DFT results

DFT (r2SCAN) gives monoclinic PbNbS3 (#3) a ratio of S(p) PDOS to total DOS at EF of 43 %.
DFT (r2SCAN) predicts that orthorhombic CsCuS2 (#71) has a ratio of S(p) PDOS to total DOS at EF of 73 %.